First-principles data

Crystal	Space group	Functional	Occupied Te 5s band center relative to the Fermi level [eV]	per-atom electron population of the occupied Te(5p) states	Occupied Te 5p band center relative to the Fermi level [eV]
NdPdScTe3	P21/m	r²SCAN+rVV10	-11.69	4.5	-3.32